## PuPd2Si2 (I4/mmm), +2.4% biaxial strain in the (110) plane
LDA (VWN) results
density of electronic states g(E) within roughly 0.4 eV on either side of the Fermi level: 1.666 states/eV per atom
highest spin magnetic moment among all atomic sites: 4.837 Bohr magnetons

## Au2SnSb (Fd-3m)
LDA results
remark: doubtful: the k-mesh, or the interpolation on it, may be too coarse
density of electronic states g(E) within roughly 0.4 eV on either side of the Fermi level: 0.417 states/eV per atom

## YTiNi (Pnma)
r2SCAN+rVV10 results
density of electronic states g(E) within roughly 0.4 eV on either side of the Fermi level: 0.902 states/eV per atom

## Sn3Si5C6Ge2 (P3m1), +1.6% biaxial strain in the (0001) plane, other dimensions held
PBEsol results
density of electronic states g(E) within roughly 0.4 eV on either side of the Fermi level: 0.127 states/eV per atom

## monoclinic Cr5Te8
AM05 results
density of electronic states g(E) within roughly 0.4 eV on either side of the Fermi level: 0.429 states/eV per atom
degree of spin polarisation around EF: 68.04 %
highest spin magnetic moment among all atomic sites: 3.232 Bohr magnetons

## Cu4Sn2SeSTe4 (Cm)
HSE06 results
density of electronic states g(E) within roughly 0.4 eV on either side of the Fermi level: 0.102 states/eV per atom

## MnCd2Bi3S6 (C2/m), on the lattice of MnCo2Bi3S6
PBEsol results
density of electronic states g(E) within roughly 0.4 eV on either side of the Fermi level: 0.413 states/eV per atom
degree of spin polarisation around EF: -14.63 %
highest spin magnetic moment among all atomic sites: 2.467 Bohr magnetons

## Co6PtGe4 (P3m1)
PBEsol results
density of electronic states g(E) within roughly 0.4 eV on either side of the Fermi level: 1.078 states/eV per atom
degree of spin polarisation around EF: -35.96 %
highest spin magnetic moment among all atomic sites: 1.367 Bohr magnetons

## PtMoO4 (P2/c), cell parameters taken from NiMoO4
optB88-vdW results
density of electronic states g(E) within roughly 0.4 eV on either side of the Fermi level: 0.268 states/eV per atom

## CoAg (R-3m), in the ferromagnetic phase
mBEEF results
density of electronic states g(E) within roughly 0.4 eV on either side of the Fermi level: 0.613 states/eV per atom
degree of spin polarisation around EF: -58.80 %
highest spin magnetic moment among all atomic sites: 1.978 Bohr magnetons

## Hf4ZrTi3O4 (Cm), +0.8% biaxial strain in the (010) plane
TM results
density of electronic states g(E) within roughly 0.4 eV on either side of the Fermi level: 0.347 states/eV per atom

## TiRu6Si5 (Cmmm), -0.5% uniaxial strain parallel to [010]
r2SCAN results
density of electronic states g(E) within roughly 0.4 eV on either side of the Fermi level: 0.166 states/eV per atom
strain energy Es: 0.305 meV atom⁻¹
uniaxial stress σ (positive in tension): -1.498 GPa

## WVSTe3 (P3m1), on the lattice of WMoSTe3
TASK results
density of electronic states g(E) within roughly 0.4 eV on either side of the Fermi level: 0.230 states/eV per atom
degree of spin polarisation around EF: 48.30 %
highest spin magnetic moment among all atomic sites: 1.452 Bohr magnetons

## Zn2V3MnO8 (R-3m), +1.5% biaxial strain in the (0001) plane
r2SCAN results
remark: doubtful: the cells may be in different spin or electronic states, so their differences needn't come from the stated change
density of electronic states g(E) within roughly 0.4 eV on either side of the Fermi level: 0.344 states/eV per atom

## Pd5AuSn3 (P63/mcm), pressurized to 5 GPa
HSE06 results
density of electronic states g(E) within roughly 0.4 eV on either side of the Fermi level: 0.243 states/eV per atom

## K2TaAlO6 (I4/mmm)
TM results
density of electronic states g(E) within roughly 0.4 eV on either side of the Fermi level: 0.672 states/eV per atom

## TiCr2Co9 (P4/mmm)
PBEsol results
density of electronic states g(E) within roughly 0.4 eV on either side of the Fermi level: 1.175 states/eV per atom
Voigt–Reuss–Hill shear modulus: 166.2 GPa
Hill-averaged Young's modulus: 414.8 GPa
C11: 435.0 GPa
C12: 195.4 GPa
C13: 194.9 GPa

## CO2 (Fm-3m)
r2SCAN results
density of electronic states g(E) within roughly 0.4 eV on either side of the Fermi level: 0.624 states/eV per atom

## 1T-TiSe2 (P-3m1), at 4 GPa, starting from the P-3c1 structure
rev-vdW-DF2 results
remark: doubtful
density of electronic states g(E) within roughly 0.4 eV on either side of the Fermi level: 0.330 states/eV per atom

## Mn2Ga2AlIn (Cm)
BEEF-vdW results
density of electronic states g(E) within roughly 0.4 eV on either side of the Fermi level: 0.556 states/eV per atom
degree of spin polarisation around EF: -11.86 %
highest spin magnetic moment among all atomic sites: 1.793 Bohr magnetons

## Sc4SiPS2 (Cmme)
r2SCAN results
density of electronic states g(E) within roughly 0.4 eV on either side of the Fermi level: 0.236 states/eV per atom

## NbTe2 (P63/mmc)
r2SCAN+D3(BJ) results
density of electronic states g(E) within roughly 0.4 eV on either side of the Fermi level: 0.632 states/eV per atom

## ordered Co3Al2.5Ga1.5 (Pm), Pm ordered phase, 75% dissimilar pairs
PBEsol results
density of electronic states g(E) within roughly 0.4 eV on either side of the Fermi level: 0.712 states/eV per atom

## LaFe4Al8 (I4/mmm), treated as non-magnetic
r2SCAN results
density of electronic states g(E) within roughly 0.4 eV on either side of the Fermi level: 0.939 states/eV per atom
energy difference E − E(FM start): 543.1 meV per Fe atom